LDA run on CuNiAgIn (Pmm2), on the lattice of CuAuAgIn finished: theoretical band gap = 0.00 eV
HSE06 run on ordered In0.2Al0.8As0.8Sb0.2 (I-4m2), at 2 GPa finished: theoretical band gap = 1.68 eV
HSE06+D3(BJ) run on C12H12Br4CuN2 (P-1), at 8 GPa (remark: doubtful: the cell isn't fully relaxed) finished: theoretical band gap = 0.00 eV
PBEsol run on Hf3Fe (Cmcm), +3% biaxial strain in the (001) plane finished: theoretical band gap = 0.00 eV
HSE06 run on Ge2Si3 (Imma) finished: theoretical band gap = 1.00 eV
HSEsol run on CdAs2 (cadmium diarsenide) (I4122) finished: theoretical band gap = 0.88 eV [measured: band gap 1.0 eV (approximate value, crystalline)]
PBEsol run on PdNiSn2 (P4mm), +4.5% biaxial strain parallel to (001) finished: theoretical band gap = 0.00 eV
LDA run on Cs2TaSBr5 (I4mm) finished: theoretical band gap = 1.72 eV
HSE06 run on La3NbO7 (Cmcm), ε_[010] = +1.6%, uniaxial finished: theoretical band gap = 4.50 eV [measured: unstrained La3NbO7 (phase not stated): band gap 3.9 eV (powder)]
DSH run on ZnGaNO (Pca21) finished: theoretical band gap = 3.14 eV
HSEsol run on Na2ScInCl6 (R3) finished: theoretical band gap = 3.63 eV
HSEsol run on La2Ir3CuGa4 (P-4m2) finished: theoretical band gap = 0.00 eV
HSE06 run on Be2CuScTe4 (Aem2) finished: theoretical band gap = 1.90 eV
GW (G₀W₀@r²SCAN) run on ordered Hf0.25Zr0.25Ti0.5Se2, nanosheet, uniaxially strained in-plane by +1%, normal to a shortest lattice vector finished: theoretical band gap = 1.00 eV
r2SCAN run on ordered PbS0.25Se0.5Te0.25 (R3m) finished: theoretical band gap = 0.78 eV
vdW-DF2 run on Sr2LaTaO6 (C2/m) finished: theoretical band gap = 3.66 eV